At the r2SCAN, from the optical spectrum level, AcB6 (P6/mmm) shows a free-carrier plasma energy of 3.12 eV.
At the DFT (r2SCAN) level, rhombohedral TlCrSe2 (R-3m) shows a net magnetization of 0.75 Bohr magnetons per atom.
At the DFT (r2SCAN) level, KSiPTe (Cc) shows an optical dielectric constant calculated with r2SCAN of 6.07.
According to r2SCAN+rVV10, monoclinic HfWAs4 (Cm) has a formation enthalpy of -0.48 eV per atom.
According to r2SCAN+rVV10, cubic Cs2CuScI6 (Fm-3m) has a cell volume per atom of 37.9 Å3/atom.
At the Boltzmann equation in PET-MAD, on a structure that the potential relaxed and DFT didn't level, orthorhombic calcium bromide (Pbcn) (temperature: 300) shows a proportion of lattice thermal conductivity due to interband phonon tunnelling at 300 K (Boltzmann transport, machine-learned interatomic potential) of 15 %, a 4-phonon scattering normalised by total scattering for heat-transporting modes at 300 K (phonon Boltzmann equation, MLFF) of 19 % and a phonon MFP at 50% of cumulative κ_L at 300 K from the Boltzmann transport equation with an MLIP of 5.5 nm.
According to DFT-PBEsol, La3PbN (Pm-3m) has a net magnetization of 0.00 Bohr magnetons per atom.
According to DFT (r2SCAN), IrBe2B2 (P4/nmm) has a formation enthalpy of 0.20 eV per atom.
At the Boltzmann equation in PET-MAD, on a structure that the potential relaxed and DFT didn't level, rhombohedral La6WO12 (R-3) (temperature: 300) shows a mean LTC at 300 K (phonon Boltzmann equation, machine-learned force field) of 2.84 W/mK, a lattice contribution to the thermal conductivity at 300 K, maximum over all directions (Boltzmann transport, machine-learnt potential) of 3.22 W/mK, a lowest principal lattice thermal conductivity (LTC) at 300 K from a phonon BTE calculation with a machine learning potential (MLP) of 2.64 W/mK, a lattice thermal conductivity anisotropy ratio κ_max/κ_min at 300 K (BTE, machine-learned potential) of 1.22, an orientation-averaged phonon thermal conductivity at 300 K excluding phonon-isotope scattering (BTE with MLIP force constants) of 2.84 W/mK and an average fractional linewidth Γ/ω at T = 300 K from the phonon BTE with an ML potential of 3.5 %.
According to r2SCAN, for the best-conducting or the mean polarisation, tetragonal Pd3ZnIn2 (P4/mmm) (remark: above a zero of ε1 at 2.39 eV that is too damped to count) has an energy ħω_pl of the lowest plasma resonance (highest-conductivity or mean polarisation) of 12.05 eV.
At the r2SCAN with independent particles and HSE06's gap level, tetragonal cesium trifluoride (I4/mcm) shows an ε_∞ (IPA) of 2.90, an Abbe's number of 14.3, a spread in the absorption edge across light polarizations of 0.68 eV and a linear absorption coefficient at a wavelength of 589 nm of 0.00 per μm.
According to DFT (r2SCAN), orthorhombic Ra2AgAu (Amm2) has a formation enthalpy of -0.45 eV per atom.
According to PBEsol, quasi-harmonic to first order, tetragonal Sc2Pd6H (P4/mmm) has an average linear thermal expansion coefficient from 300 to 1000 K calculated with PBEsol of 14.2 10⁻⁶/K, an average linear thermal expansion coefficient at 300 K (PBEsol) of 13.1 10⁻⁶/K, a mode-averaged Grüneisen parameter at 300 K calculated with the PBEsol functional of 2.38 and a PBEsol thermal pressure coefficient at 300 K of 6.56 MPa/K.
At the hybrid DFT (HSE06) level, monoclinic RbAl3Te5 (Cm) shows a calculated energy band gap of 1.69 eV.
At the a calculation of effective masses (r2SCAN on HSE06's structure, without spin-orbit coupling) level, hexagonal YZn3N3 (P6_3/mmc) shows a hole effective mass in the lightest direction of 0.63 mₑ, a hole effective mass in the heaviest direction of 3.83 mₑ, an energy separation between the highest and second-highest valence bands at the VBM k-point of 0.00 eV, a smallest splitting between the lowest and next conduction bands near the conduction band minimum of 0.98 eV, a smallest energy separation to the next band among states near the valence band maximum of 0.00 eV and a larger of mean m_e* and mean m_h* at the r²SCAN level of 0.87 mₑ.
At the r2SCAN+rVV10 level, orthorhombic Zn2H3(BF4) (Pmn2_1) shows a calculated lowest direct bandgap of 4.47 eV.
At the DFT-PBEsol level, rhombohedral ordered Na0.5Li0.5MgH3 (R3) shows a crystallographic density D_x of 1.36 g/cc.
According to DFT (r2SCAN), Th3Al2Si3H (P-62m) has a line resistivity at 8 nm linewidth and 300 K (square cross-section, r2SCAN) of 50.7 μΩ·cm.
At the r2SCAN+rVV10 level, monoclinic ordered BaZr0.5Ti0.5S3 (P2_1) (spin-paired calculation) shows a calculated lowest direct bandgap of 1.05 eV.
At the DFT (r2SCAN) level, orthorhombic La3Rh2P (Cmmm) shows a net magnetization of 0.00 Bohr magnetons per atom.
At the DFT (r2SCAN) level, monoclinic CsB(OH)4·2H2O (Cc) shows a formation enthalpy of -1.43 eV per atom.
At the DFT-PBEsol level, orthorhombic YRhGa2 (Cmcm) shows a smallest principal value of the phonon-limited resistivity tensor at 300 K of 46.13 μΩ·cm, an electrical resistivity anisotropy ratio (max/min) of 1.12, a ρ_ph(77 K) from Ziman's resistivity formula of 9.88 μΩ·cm, a phonon-limited TCR at 300 K of 0.35 % per K, a Drude relaxation time at 300 K of 4.7 fs and a plasma frequency (PBEsol) of 4.63 eV.
At the DFT-PBEsol level, hexagonal Cu3In2Ga (P6/mmm) shows a formation enthalpy of -0.04 eV per atom.
At the r2SCAN+rVV10 level, hexagonal NaNbTe2 (P6_3/mmc) shows a net magnetization of 0.00 Bohr magnetons per atom.
At the DFT (r2SCAN) level, Li2SO4·H2O (P21) shows a formation enthalpy of -1.75 eV per atom. Experimentally, Li2SO4·H2O (P21) has a formation enthalpy of -414.2 kcal/mol for Li2SO4(H2O) (298 K).
At the DFT-PBEsol level, rhombohedral Pd5HgIn4 (R-3m) (wavelength: 800, thickness: 10) shows a smallest principal plasma frequency ħω_p of 7.06 eV, a R at 800 nm of 89 %, a plasmonic quality factor −ε_1/ε_2 at 800 nm of 4.19, a CIELAB lightness of 69, a CIELAB a* of 7 and a b* color value (+ yellow, − blue) of -3.
At the DFT (r2SCAN) level, cubic LiCa2Ga (Fm-3m) shows a cell volume per atom of 26.1 Å3/atom.
At the a learned potential, on a structure that the potential relaxed and DFT didn't level, trigonal Co2Be3 (P-3m1) shows a mean atomic volume of the structure optimised with a machine-learned potential and not with DFT of 9.97 Å3/atom, an E_f (MLIP energy and geometry, not DFT-relaxed) of 0.128 eV per atom and a MLIP energy above competing phases (MLIP-relaxed structure, no DFT relaxation) of 416 meV/atom.
According to DFT (r2SCAN), monoclinic Cs2(NH2)F (Cm) has a crystallographic density D_x of 3.88 g/cc, a decomposition energy (negative if stable) of 19 meV/atom and an atomisation energy per atom of 3.15 eV per atom.
According to DFT-PBE, RbZrCl5 (C2/m) (compare: mixture) has an equilibrium volume V_0 (GGA-PBE) of 32.28 Å3/atom and a ΔE_f (PBE) of -1.917 eV per atom.
At the DFT (r2SCAN) level, KMo6S8 (R-3) shows a maximum local magnetic moment of 0.12 μB, a saturation magnetisation μ_0M_s of 0.05 T, a Fermi-level spin polarization magnitude of 40 % and an energetic preference for ferromagnetism over the lowest-lying alternative ordering of 5 meV per magnetic atom.
According to DFT (r2SCAN), tetragonal lithium molybdate (I-42m) has a total (electronic + ionic) dielectric constant of 5.2. Experimentally, Li2MoO4 (R-3) has a static permittivity of 5.5 (ceramic, at microwave frequency).